formula; theory; remark; 0 K thermochemical threshold energy [eV]
gas-phase dissociative electron attachment e⁻ + SeCl(NEt2) → SeCl + NEt2⁻; CCSD(T)//ωB97X-D3(BJ); not checked against measurements; 1.65